Computed values

- Be3SiSb2Te2 (P-4m2): HSE06 computed Eg (direct) 1.56 eV